First-principles data

bare W(110), surface W atom (bonded to 10 W, and to Cl of the adsorbate; level with the adsorbate-free surface's top heavy atom; one of 3 alike) beside the adsorbed product of the step SiCl4 → SiCl3* + Cl*, coverage 0.88 per nm² | RPBE ΔSCF on r²SCAN+rVV10 geometries (remark: its lab check passed, but had no case like this; the product may have lower forms) | W 4f7/2 core-level binding energy (CLBE, Fermi-level reference, aligned to one measured peak): 31.26 eV | XPS chemical shift of W 4f7/2 from the substrate component: -0.14 eV